First-principles data

Within PBE, Mg5Se2Te3 (R3m) is found to have an average volume per atom of 31.3 Å³ per atom.
LaScB2Te6 (R-3) was studied in AM05, where its calculated energy band gap equals 0.80 eV.
Within LAK, Zr2Rh (I4/mcm) is found to have an electronic DOS in a window of about ±0.2 eV centered on the Fermi energy of 1.265 states/eV per atom.
Ga2Al3Sb4As (R3m) was studied in MACE-MPA-0 (machine-learned potential), where its average volume per atom equals 28.7 Å³ per atom.